formula  symmetry  case  theory  remark  result
Ir(acac)(CO)2 adsorbed on Ir(111) precovered with 3.7 NH per nm²  -  1.61 nm² cell, acac: acetylacetonate  optB88-vdW//rev-vdW-DF2  the same calculation in rev-vdW-DF2 missed its lab check on clean surfaces; the layer rearranges into a higher form than its reference, and a lower one may exist; the search may have missed a lower arrangement of the layer  adsorption energy ΔE_ads (exothermic negative) -2.55 eV; change in adsorbate binding energy from the clean surface (positive = weakened, negative = strengthened) 0.45 eV
NiSi2  Fm-3m  Rh on Ni's site  DFT (r2SCAN)  not checked against measurements  defect relaxation volume 5.1 Å^3; biaxial strain coefficient of the formation energy, (001) plane, tensile strain positive -31 meV/%; ∂E_form/∂ε for [100] uniaxial loading with free lateral relaxation, tensile strain positive -9 meV/%
initially bare Ru(0001), after adsorbing 4.0 F per nm²  -  removal of one surface atom as Ru(g), 0.76 nm² cell  rev-vdW-DF2//r2SCAN+rVV10  not checked against measurements; an upper bound  lowest removal energy found among the sites, with any ligands supplied by the surface 8.20 eV
transfer of (CH₃)₃CN from adsorbed Mo((CH₃)₃CN) onto the Si-terminated Mo₅Si₃(110) surface leaving Mo as an adatom  -  -  harmonic transition-state theory on r2SCAN+rVV10//rev-vdW-DF2  the same calculation in rev-vdW-DF2 missed its lab check on barriers; the saddle has no imaginary mode on a rigid slab  log10 of the rate constant of the forward reaction in s⁻¹ at 200 °C -4.7; log10 of the rate constant of the forward reaction in s⁻¹ at 300 °C -1.7; log10 of the rate constant of the forward reaction in s⁻¹ at 400 °C 0.4; log10(k_rev/s⁻¹) at 300 °C, per site at unit coverages 2.5
zinc blende aluminum arsenide  -  Hᵢ-Vac_As, in its lowest form at each charge  hybrid DFT (HSE06)  a charge isn't stable at this strain; not checked against measurements  Ev-referenced 0/-1 charge-state transition energy at -2% biaxial strain in the (001) plane, most favourable orientation 2.077 eV
an isolated pair of neutral Nb and Au atoms  -  lowest electronic state found, head-on collision, by centre-of-mass energy  scalar-relativistic r2SCAN  not checked against measurements  minimum approach distance at an energy of 1000 eV 0.730 angstrom; minimum approach distance at an energy of 3000 eV 0.533 angstrom
pristine TiN(100)  -  MoOCl4 adsorbed on a full inhibitor layer of butanethiol (bound by BuSH → C4H9S* + ½ H2; 5.6 per nm²), 1.78 nm² cell  rev-vdW-DF2//r2SCAN+rVV10  not checked against measurements; its electronic state is in doubt; the adsorbed precursor is ionized, so this holds only at about one per cell; the reference layer relaxed to a lower form  adsorption energy of the intact molecule, negative when bound -0.97 eV
isolated slab with 10 metal-atom layers built from bulk P42/nmc Hf₀.₅Zr₀.₅O₂ in the (112) orientation  -  indexed on a 3.6 × 3.6 × 5.2 Å cell, Hf and Zr in alternate planes, bare  r2SCAN+rVV10  not checked against measurements; it may have no barrier to the lower form; only metastable; the k-mesh can miss a band edge  electron affinity from the bulk CBM, averaged over both surfaces 2.39 eV
4H-silicon carbide  -  Ca_Si, 4H polytype, quasi-cubic (k) Si site, charge +1, 3 unpaired electrons, no free-carrier scattering, averaged over directions  r2SCAN + T-matrix and Boltzmann transport  this method missed its lab check on dopants that give free carriers; the defect's scattering is probably a little low; leaves out scattering by the defect's spin or reorientation  lattice thermal conductivity at room temperature for a defect concentration of 1 × 10¹⁷ cm⁻³ 424 W/(m K); phononic thermal conductivity at room temperature with 1 × 10¹⁸ defects per cubic centimeter 395 W/(m K); phonon thermal conductivity at room temperature and a defect density of 1 × 10¹⁹ cm⁻³ 305 W/(m K); lattice contribution to the thermal conductivity at room temperature with 1 × 10²⁰ defects per cm³ 156 W/(m K)
ZnO (wurtzite), Mg content 66.7% of cation sites  -  (0001) film at +2% biaxial strain, one quasi-random Mg32Zn16O48 cell, single domain  r2SCAN+rVV10  this method missed its lab check  d33,f along the film normal 24.63 pm/V
amorphous In-Ga-Zn-O (In:Ga:Zn = 3:1:2)  -  Zn atom (neighbours O at 1.94, 1.98, 1.99 and 2.14 Å; nearest metal Zn at 2.78 Å; 3.58 Å from the defect) at an O vacancy (charge +2; the missing O was bonded to 1 In, 1 Ga and 2 Zn; nearest metals Ga at 1.9 Å, In at 2.4 Å, Zn at 2.4 Å, Zn at 2.9 Å and Zn at 3.0 Å)  HSE06 ΔSCF on r2SCAN geometries  not checked against measurements; a learned potential made the glass; includes a lasting rearrangement of the glass; without the cell's charged background, about 0.2 eV higher per unit of positive charge  ΔBE(Zn 2p) relative to the Zn mean in the defect-free film 0.48 eV
H-terminated Si(111) (initially one H per surface Si) with 2.6 H atoms per nm² replaced by Cl  -  recoil ejection of SiCl from the surface, kick along the outward normal to the group SiCl as a whole, which has 3 Si-Si bonds to the surface and whose Si lies 2.08 Å below the highest atom, 1.15 nm² cell at 0 K, one trajectory after a recoil of 9.603 eV  r2SCAN molecular dynamics  -  force pulling the SiCl fragment back toward the surface at 124.17 fs 0.24 eV/Å
gaseous Pd(allyl)(OH)  -  name: (allyl)(hydroxo)palladium  ωB97M-V//ωB97X-D3(BJ)  not checked against measurements  IE_v 8.43 eV; IE_ad 8.23 eV; vertical electron affinity 0.46 eV; electron affinity (adiabatic) 1.04 eV; anion vertical electron detachment energy (VEDE) 1.39 eV
two-atom system of uncharged K and Xe in free space  -  lowest electronic state found, head-on collision, by centre-of-mass energy  scalar-relativistic MP2  not checked against measurements  minimum approach distance at an energy of 1000 eV 0.608 angstrom; minimum approach distance at an energy of 3000 eV 0.4133 angstrom
an isolated pair of neutral B and Mo atoms  -  lowest electronic state found, relative to the separate atoms  scalar-relativistic CCSD(T)  not checked against measurements  V(r = 0.9 Å) 57.18 eV; V(r = 1 Å) 33.41 eV; V(r = 1.1 Å) 19.25 eV; V(r = 1.2 Å) 10.64 eV; V(r = 1.3 Å) 5.021 eV; V(r = 1.4 Å) 1.641 eV
the gas-phase dissociative ionization e⁻ + SbCl3(PH3) → SbCl3 + PH3⁺ + 2 e⁻  -  -  r2SCAN-D4//ωB97X-D3(BJ)  not checked against measurements  thermodynamic threshold energy at 0 K 9.84 eV